DFT results

Within HSE06 on r2SCAN geometries, the metal atom (of those within 4 Å) whose 1s level changes most at an O vacancy (charge +2) in amorphous In-Ga oxide (In:Ga = 3:1) (remark: such values missed their lab check; a learned potential made the glass; some sites include a lasting rearrangement of the glass) is found to have an average absolute value of e²qQ/h (C_Q) for ⁷¹Ga at 4 such sites occupied by gallium of 23.0 MHz, a magnitude of the weakest ⁷¹Ga NMR quadrupolar coupling C_Q among 4 such Ga sites of 10.8 MHz, a maximum absolute ⁷¹Ga quadrupolar coupling constant C_Q among 4 sites where that atom is Ga of 31.6 MHz and a std. dev. (1σ) of abs(C_Q) for ⁷¹Ga over 4 sites where the atom is Ga of 9.7 MHz.